Computed values

PdPt₅ (C2/m) by BEEF-vdW → computed bandgap energy 0.00 eV
MnFe₂Ni₃ (P4/mmm) by PBEsol+SOC → computed bandgap energy 0.00 eV
ScAgSe2 (R3m), +3% uniaxial strain along [0001] by N12-SX → computed bandgap energy 1.56 eV
Pd₃Si₂ (R3̄m), +2.4% biaxial strain in the (0001) plane, other dimensions held by r2SCAN → computed bandgap energy 0.00 eV
TiTa2Si2 (P4/mbm) by HSE06 → computed bandgap energy 0.00 eV
fcc Ca, -1.5% uniaxial strain along [111] by HSEsol → computed bandgap energy 0.00 eV [measured: unstrained Ca (fcc, Fm-3m): band gap 0 eV (a metal, no gap)]
CsGeP (P3m1) by LDA (VWN) → computed bandgap energy 0.42 eV
Y₂Ga₂AlN₅ (R3̄m) by PBEsol → computed bandgap energy 0.90 eV